Formula	System	Functional	Remark	Result
clean Ru(0001)	reaction WF5* → WF4* + F* (further dissociation; following WF6 → WF5* + F*; the grafted W is bonded to three Ru of the surface), in-plane supercell area 1.01 nm²	rev-vdW-DF2//r2SCAN+rVV10	not checked against measurements	E_rxn -0.23 eV
scission of surface-bound SiHN(CH3)2 into surface-bound N(CH3)2 and SiH on Mo(110)	-	r2SCAN+rVV10//rev-vdW-DF2	not checked against measurements	ΔEr (each adsorbed species calculated separately) -0.40 eV